Computed values

BaAgScSe3 (P21/m) by r²SCAN+rVV10 → mean electron mass 0.56 m_e
NiPbSr2O5 (Cmc2_1, no. 36) by r²SCAN+U → mean Bader basin volume (Sr) 16.3 Å³, mean Bader basin volume (Pb) 14.3 Å³, mean Bader basin volume (Ni) 10.6 Å³, mean Bader basin volume (O) 14.3 Å³
UMnLi2Se4 (P2/m, no. 10) by DFT-r2SCAN → energy of formation -1.4 eV/atom
orthorhombic RbH2AsO4 by r²SCAN with spin–orbit coupling → valence spin splitting 0.00 meV, conduction spin splitting 0.00 meV
Pt2Ni3Ta2 (C2/m, no. 12) by DFT-r2SCAN → states at the Fermi level per eV per atom of its element (Ta 5d) 0.53, states at the Fermi level per eV per atom of its element (Ni 3d) 0.38, states at the Fermi level per eV per atom of its element (Pt 5d) 0.18
vlodavetsite (Ca2Al(SO4)2ClF2·4H2O) by DFT-r2SCAN → field gradient Vzz (S) 0.113 ×10²¹ V/m², field gradient's asymmetry (S) 0.00, quadrupole coupling size (S) 0.189 MHz, highest NQR line (S) 0.095 MHz, field gradient Vzz (Cl) 3.47 ×10²¹ V/m², field gradient's asymmetry (Cl) 0.00
Sc8Si3Te4Se (R-3m, no. 166) by DFT-r2SCAN → energy of formation -1.2 eV/atom
AgNi4La2P3 (P-4m2, no. 115) by DFT-r2SCAN → reflectance (450 nm) 45 %, reflectance (550 nm) 46 %, reflectance (633 nm) 45 %, reflectance (650 nm) 45 %